* H2O2 adsorbed on Mo(110) with a precoverage of 12.5 CO nm⁻², lateral cell area: 1.12 nm²: rev-vdW-DF2 (remark: this method missed its lab check on clean surfaces) adsorbate binding energy (negative = attractive) -0.58 eV
* Al(C2H5)3 adsorbed on Cl-precovered (10.0 nm⁻²) Al-terminated Al3Ti(110), lateral cell area: 1.4 nm²: RPBE//rev-vdW-DF2 (remark: the same calculation in rev-vdW-DF2 missed its lab check on clean surfaces; the surface itself rearranges; the layer has a lower arrangement that the search missed; may include a further rebuilding of the surface) adsorbate binding energy (negative = attractive) 0.48 eV
* tricarbonyl(1,3-cyclohexadiene)ruthenium adsorbed on bare Cu(111), molecular adsorption, coverage 1.14 nm⁻²: rev-vdW-DF2 (remark: the same calculation in r2SCAN+rVV10 missed its lab check; partly dissociated, with a bond stretched by over 18%; at best metastable, as a reacted form is lower in r2SCAN+rVV10) electronic adsorption energy ΔE_ads, exothermic negative -1.04 eV
* Ir(MeCp)(cod) adsorbed on Ir(111) precovered with 3.7 NH per nm², 1.61 nm² cell, cod: 1,5-cyclooctadiene: RPBE//rev-vdW-DF2 (remark: the same calculation in rev-vdW-DF2 missed its lab check on clean surfaces; the layer has a lower arrangement that the search missed; the search may have missed a lower arrangement of the layer) adsorbate binding energy (negative = attractive) 0.35 eV
* SiMe2(NMe2)2 adsorbed on bare Al(111), coverage 0.91 per nm², intact: vdW-DF2 (remark: the same calculation in r2SCAN+rVV10 missed its lab check) electronic adsorption energy ΔE_ads, exothermic negative -0.47 eV
* N2 adsorbed on Ru(0001) precovered with 2,3-dimethylbutadiene at 1.3 molecules per nm², 1.59 nm² cell, dmbd: 2,3-dimethylbutadiene: RPBE//rev-vdW-DF2 (remark: the same calculation in rev-vdW-DF2 missed its lab check on clean surfaces) adsorbate binding energy (negative = attractive) -0.27 eV
* CH4 adsorbed on bare tetragonal SrTiO3(001), SrO-ended, coverage 0.83 per nm², intact: HSE06-D3//r2SCAN+rVV10 (remark: the real surface's reconstruction is left out) electronic adsorption energy ΔE_ads, exothermic negative -0.29 eV
* SiMe3Cl adsorbed on GaAs(100)-(2×2), ending in As dimers with one H each, coverage 0.78 per nm², intact: r2SCAN+rVV10 (remark: not checked against measurements) electronic adsorption energy ΔE_ads, exothermic negative -0.44 eV
* N2H4 on Rh(111) with 2.5 Me-amd nm⁻² preadsorbed, 1.57 nm² cell, Me-amd: N,N'-dimethylacetamidinate: optB88-vdW//rev-vdW-DF2 (remark: the same calculation in rev-vdW-DF2 missed its lab check on clean surfaces) adsorbate binding energy (negative = attractive) -1.34 eV
* Co(tmeda)Cl2 adsorbed on Si-terminated CoSi2(111) precovered with 8.1 H per nm², 1.49 nm² cell, tmeda: tetramethylethylenediamine: optB88-vdW//rev-vdW-DF2 (remark: the same calculation in rev-vdW-DF2 missed its lab check on clean surfaces; an adsorbed state may be short-lived; it may split as it lands; the layer has a lower arrangement that the search missed) adsorbate binding energy (negative = attractive) -2.71 eV
* NiCp2 adsorbed on bare monoclinic ZrO2(-111), coverage 0.75 per nm², intact: r2SCAN+rVV10 (remark: not checked against measurements) electronic adsorption energy ΔE_ads, exothermic negative -1.02 eV
* octafluorocyclobutane adsorbed on θ-TaN(0001), with a full layer of NH in the places of the next N, coverage 1.12 per nm², intact: r2SCAN+rVV10 (remark: not checked against measurements; an idealized termination) electronic adsorption energy ΔE_ads, exothermic negative -0.38 eV
* atomic Cl adsorbed on Al-terminated D023-ZrAl3(110): rev-vdW-DF2 (remark: this method missed its lab check) adsorbate binding energy (negative = attractive) -4.11 eV, formation energy relative to HCl(g) and H2(g) -1.83 eV
* AlH(CH3)2 adsorbed on Al-terminated γ-TiAl(110) precovered with 3.7 CH3CH(CH3)O per nm², lateral cell area: 1.37 nm²: RPBE//rev-vdW-DF2 (remark: the same calculation in rev-vdW-DF2 missed its lab check on clean surfaces; an adsorbed state may be short-lived; the search may have missed a lower arrangement of the layer) adsorbate binding energy (negative = attractive) -0.23 eV
* Mo(C6H6)2 on Si-terminated tetragonal MoSi2(112) in the presence of preadsorbed iodine (4.8 × 10¹⁴ atoms/cm²), lateral cell area: 1.65 nm²: rev-vdW-DF2 (remark: this method missed its lab check on clean surfaces; includes a transfer of charge that depends on the cell, and is probably overstated) adsorbate binding energy (negative = attractive) -1.24 eV, adsorption energy relative to that on the clean surface (positive = destabilized) -0.20 eV
* Ni(dmap)2 adsorbed on Al/Ni-terminated NiAl(110) precovered with 12.2 Al per nm², 1.64 nm² cell, dmap: 1-dimethylamino-2-propoxide: RPBE//rev-vdW-DF2 (remark: the same calculation in rev-vdW-DF2 missed its lab check on clean surfaces) adsorbate binding energy (negative = attractive) -0.55 eV, adsorption energy relative to that on the clean surface (positive = destabilized) -0.26 eV
* SiMe3(NMe2) adsorbed on Pt(111), with a quarter layer of O in fcc hollows (2×2), molecular adsorption, coverage 0.94 nm⁻²: r2SCAN+rVV10 (remark: not checked against measurements) electronic adsorption energy ΔE_ads, exothermic negative -1.25 eV
* Si2Cl6 adsorbed on the (010) surface of ScSi with mixed Sc/Si termination (lattice parameters c < a < b): RPBE//rev-vdW-DF2 (remark: the same calculation in rev-vdW-DF2 missed its lab check; some starts fell apart, so it may be short-lived) adsorbate binding energy (negative = attractive) -2.17 eV, formation energy relative to HCl(g), SiH4(g) and H2(g) -6.18 eV
* Hf(NMe2)4 adsorbed on Ge(111), with one Cl on each top Ge atom, coverage 0.80 per nm², intact: rev-vdW-DF2//r2SCAN+rVV10 (remark: not checked against measurements; the gap nearly closes, so it's sensitive to the cell and method) electronic adsorption energy ΔE_ads, exothermic negative -0.57 eV
* Co(CO)3(NO) adsorbed on Al/Co-terminated CoAl(110) precovered with 2.2 CH3CH(CH2)CH3 per nm², 0.91 nm² cell: RPBE//rev-vdW-DF2 (remark: the same calculation in rev-vdW-DF2 missed its lab check on clean surfaces; an adsorbed state may be short-lived; it may split as it lands) adsorbate binding energy (negative = attractive) -0.75 eV
* NF3 adsorbate on a bare m-HfO2(001) slab, molecular adsorption, coverage 0.95 nm⁻²: r2SCAN+rVV10 (remark: not checked against measurements; the surface is metastable, as it has a lower form; at best metastable, as a reacted form is lower in r2SCAN+rVV10) electronic adsorption energy ΔE_ads, exothermic negative -0.51 eV
* EtOH adsorbed on bare anatase TiO2(001), coverage 0.78 per nm², intact: RPBE-D3//r2SCAN+rVV10 (remark: the real surface's reconstruction is left out; the surface is metastable, as it has a lower form; at best metastable, as a reacted form is lower in r2SCAN+rVV10; a bond of the surface opens) electronic adsorption energy ΔE_ads, exothermic negative -1.04 eV
* Cu(Me-amd) adsorbed on Al-terminated θ-CuAl2(001) precovered with 6.2 C2H5 per nm², 1.46 nm² cell, Me-amd: N,N'-dimethylacetamidinate: optB88-vdW//rev-vdW-DF2 (remark: the same calculation in rev-vdW-DF2 missed its lab check on clean surfaces; the surface itself rearranges; the layer rearranges into a higher form than its reference, and a lower one may exist; the layer has a lower arrangement that the search missed) adsorbate binding energy (negative = attractive) -2.70 eV
* Si2H6 adsorbed on F-precovered (16.3 nm⁻²) Si-terminated NbSi2(10-12), lateral cell area: 1.53 nm²: RPBE//rev-vdW-DF2 (remark: the same calculation in rev-vdW-DF2 missed its lab check on clean surfaces; the surface itself rearranges; it may split as it lands; the layer has a lower arrangement that the search missed; may include a further rebuilding of the surface) adsorbate binding energy (negative = attractive) 0.18 eV
* H2 adsorbed on Cl-terminated Si(111), with one Cl on each top Si atom, molecular adsorption, coverage 0.87 nm⁻²: rev-vdW-DF2//r2SCAN+rVV10 (remark: not checked against measurements) electronic adsorption energy ΔE_ads, exothermic negative -0.04 eV
* SiI3CH3 adsorbed on the (110) facet of Mo5Si3 with Si as the terminating layer: r2SCAN+rVV10//rev-vdW-DF2 (remark: the same calculation in rev-vdW-DF2 missed its lab check) adsorbate binding energy (negative = attractive) -0.88 eV, formation energy referenced to gas-phase CH4, SiH4, HI and H2 -2.91 eV
* CoH(PF3)4 adsorbate on the CoSi(100) slab with mixed Co–Si termination and a pre-existing P adlayer of 5.1 atoms/nm², lateral cell area: 1.56 nm²: rev-vdW-DF2 (remark: this method missed its lab check on clean surfaces) adsorbate binding energy (negative = attractive) -0.55 eV, adsorption energy relative to that on the clean surface (positive = destabilized) 0.17 eV
* Sn(NMe2)4 adsorbed on hydroxylated β-Ga2O3(010), with 5.8 terminal OH and 5.8 bridging OH per nm², molecular adsorption, coverage 0.73 nm⁻²: r2SCAN+rVV10 (remark: not checked against measurements) electronic adsorption energy ΔE_ads, exothermic negative -1.63 eV
* Cl2 adsorbed on a free monolayer of WS2, coverage 0.72 per nm², intact: rev-vdW-DF2//r2SCAN+rVV10 (remark: not checked against measurements) electronic adsorption energy ΔE_ads, exothermic negative -0.27 eV
* Si2H6 adsorbed on Si-terminated MnP-type RhSi(011) (axes b < a < c) precovered with 8.8 Cl per nm², 1.58 nm² cell: RPBE//rev-vdW-DF2 (remark: the same calculation in rev-vdW-DF2 missed its lab check on clean surfaces; an adsorbed state may be short-lived) adsorbate binding energy (negative = attractive) 0.29 eV
* EtOH adsorbed on GaN(0001), with H on three in four of the top Ga atoms, coverage 0.95 per nm², intact: HSE06-D3//r2SCAN+rVV10 (remark: not checked against measurements; the slab has an unscreened polarization field) electronic adsorption energy ΔE_ads, exothermic negative -1.60 eV
* CH3NCCH2 adsorbed on Al/Cu-terminated η2-CuAl (001) (b < c < a axis convention): optB88-vdW//rev-vdW-DF2 (remark: the same calculation in rev-vdW-DF2 missed its lab check) adsorbate binding energy (negative = attractive) -2.91 eV, formation energy relative to CH4(g), NH3(g) and H2(g) 2.12 eV